Formula & Symmetry & System & Theory & Remark & VBM depth below vacuum [eV] & experiment \\
\hline
CoIrCl6 & - & In substituting for Ir in a sheet, 1 in 4 & DFT (PBE) & - & 6.39 & - \\
ordered InAs$_{0.5}$Sb$_{0.5}$ & P3m1 & (11$\bar{2}$0) surface plane, d$_{slab}$ = 8.9 Å & rSCAN & - & 5.18 & - \\
ordered GaP$_{0.5}$Sb$_{0.5}$ & P3m1 & (11$\bar{2}$0) surface plane, d$_{slab}$ = 6.1 Å & DFT (PBE) & - & 4.87 & - \\
alpha-PbF$_{2}$ & - & (010) surface plane, d$_{slab}$ = 3.9 Å & HSE06@PBE & - & 7.87 & - \\
ordered Sc$_{0.6}$In$_{0.4}$N & C2/m & (110) surface plane, d$_{slab}$ = 9.1 Å & PBE0+D3(BJ) & - & 4.87 & - \\
ZrSe$_{2}$ (zirconium selenide) & - & two-dimensional structure & DFT (PBE) & - & 5.51 & - \\
ScYAlN$_{3}$ (scandium yttrium aluminum nitride) & P3m1 & (11$\bar{2}$0) surface plane, d$_{slab}$ = 4.7 Å & DFT (PBE) & - & 3.37 & - \\
ordered Hf$_{0.5}$Zr$_{0.5}$O$_{2}$ & P2$_{1}$/m & (010) surface plane, d$_{slab}$ = 7.2 Å & DFT (PBE) & - & 5.92 & - \\
zinc-blende SiC & - & (110) surface plane, H-terminated 4.6 Å slab & PBEsol+D3 & - & 5.26 & - \\
BiSbSe2Te & - & sheet & revPBE+D3(BJ) & doubtful & 5.10 & - \\
Al$_{2}$CS & R3m & (11$\bar{2}$0) surface plane, d$_{slab}$ = 3.4 Å & DFT (PBEsol) & - & 4.86 & - \\
cubic LiI & - & (110) surface plane, d$_{slab}$ = 8.5 Å & PBEsol+D3 & - & 5.56 & LiI (Fm-3m): ionisation energy 7.3 eV (photoemission threshold) \\
InGa$_{2}$P$_{3}$ (indium gallium phosphide) & P6$_{3}$mc & (10$\bar{1}$0) surface plane, d$_{slab}$ = 3.4 Å & DFT (PBEsol) & - & 5.33 & - \\
anatase TiO$_{2}$ & - & (110) surface plane, d$_{slab}$ = 9.3 Å & DFT (PBE) & - & 6.68 & TiO2 (anatase, I41/amd): ionisation energy 7.3 eV (valence band maximum relative to vacuum) \\
LiInS$_{2}$ (lithium indium sulfide) & R3m & (11$\bar{2}$0) surface plane, d$_{slab}$ = 7.5 Å & PBE+D3 & - & 6.38 & - \\
Ga$_{2}$S$_{2}$Se & Cc & (010) surface plane, d$_{slab}$ = 13.1 Å & rev-vdW-DF2 & - & 6.10 & - \\